DFT results

[WC] Ti2CoCuAl4 (R-3m): electronic density of states near the Fermi level (within about 0.2 eV) = 0.826 states/eV per atom